First-principles data

Formula, Symmetry, Functional, Remark, Enthalpy of mixing ΔH_mix from the P4/nmm end members CsBaTeF and CsSrTeF [meV/atom]
ordered CsBa0.5Sr0.5TeF, P4mm, SevenNet-0 (machine-learned potential), doubtful: the cell and its end members may not have kept one structure, 4.982